DFT results

1. HfVSe4 in P-3m1, 1 + 1 superlattice: rev-vdW-DF2 density of states within about 0.4 eV of the Fermi level 0.498 states/eV per atom, spin polarisation near the Fermi level 59.50 %, largest spin moment on one atom 1.211 μB
2. WPt in Pmma: r2SCAN density of states within about 0.4 eV of the Fermi level 0.554 states/eV per atom